r²SCAN on r²SCAN+rVV10 geometries gives a Si atom (bonded to H and 3 C) of intact adsorbed SiHMe3 on pristine TiN (100) facet (coverage 0.86 per nm²) a Si Bader charge (ground state) of 2.75 e.